First-principles data

When a (010) slab of Mo6WNb3 (P21/m, #11) (9.0 Å film) is calculated with HSE03, the WF is 4.47 eV.

We ran PBEsol on a (010) slab of V3Ti5C2N2 (Cm, #8) (10.2 Å film) and found that its WF is 3.60 eV.

We ran r²SCAN on a (100) film of Hf4TiC5 (about 7 Å thick ({310} on the underlying cubic axes), with Ge for the outermost C) and found that its WF is 3.75 eV.

When a (10-10) slab of hafnium nitride (P63/mmc, #194) (8.1 Å film) is calculated with r²SCAN+D3(BJ), the WF is 3.93 eV. Experiment gives HfN (Fm-3m) a work function of 3.7 eV.